Computed values

According to r²SCAN with spin–orbit coupling, magnesium titanium iridium boride (Mg2TiIr5B2) in P4/mbm, tetragonal (remark: The undoped crystal's own electrons and holes change the coefficient by 10 μV/K or more up to 10²¹ per cm³ at 300 K, up to 10²¹ at 600 K and up to 10²¹ at 900 K, and the second set's often at heavier doping and lower temperature too. Those values hang on the overlap, and on giving electrons and holes the same relaxation time. r2SCAN can close a real gap) has an intrinsic S at T = 300 K (DOS scattering model) of -5 uV/K, an intrinsic S at T = 600 K (DOS scattering model) of -11 uV/K and an intrinsic S at T = 900 K (DOS scattering model) of -16 uV/K.
According to r²SCAN with spin–orbit coupling, bismuth indium sulfide (BiInS) in C2/m, monoclinic (remark: The undoped crystal's own electrons and holes change the coefficient by 10 μV/K or more up to 10¹⁹ per cm³ at 600 K and up to 10¹⁹ at 900 K, and the second set's often at heavier doping and lower temperature too. Those values hang on the gap, and on giving electrons and holes the same relaxation time. r2SCAN usually makes a gap too narrow. HSE06 gives these bands a gap of 0.41 eV) has an intrinsic S at T = 300 K (DOS scattering model) of -435 uV/K, an intrinsic S at T = 600 K (DOS scattering model) of -237 uV/K and an intrinsic S at T = 900 K (DOS scattering model) of -164 uV/K.